Computed values

Au3InSb (space group P2/m), +3% [001] uniaxial strain, lateral dimensions fixed | PBEsol | mean density of states in a window of roughly ±0.2 eV centred on E_F: 0.371 states/eV per atom | axial stress under uniaxial loading (tensile positive): 3.168 GPa
cubic CsSnI3 (space group Pm-3m) | LDA | Voigt–Reuss–Hill shear modulus: 9.55 GPa | Hill-averaged Young's modulus: 25.38 GPa | c11: 59.35 GPa | c12: 7.52 GPa | c44: 4.14 GPa | ν_H: 0.329
ordered Ga0.75Al0.25N (space group Pm) | PBEsol | electron effective mass: 0.21 m_0
TaMoN (space group P4/nmm), ε_[100] = -0.8%, uniaxial | PBE | c-axis lattice parameter: 7.858 Å | crystallographic density D_x: 12.92 g/cm3 | nearest-neighbor distance averaged over all atoms: 2.195 Å | shortest N–X distance (X in the first shell): 2.189 Å | longest N bond length in the first coordination shell: 2.275 Å | mean transverse normal strain: 0.223 % [expt.: unstrained TaMoN (Z phase, filled θ-CuTi type, P4/nmm): a = 3.081, c = 7.8 Å]